Computed values

r2SCAN+U predicts that Ca2CoO4 (space group P21/c, no. 14) has a Bader partial charge averaged over Ca sites of 1.60 e, a Bader partial charge averaged over Co sites of 1.68 e and a Bader partial charge averaged over O sites of -1.22 e.